Computed values

ScAl (Pm-3m), Mo on Sc's site; RPBE on r²SCAN geometries; magnetic moment on the Mo atom 0 Bohr magnetons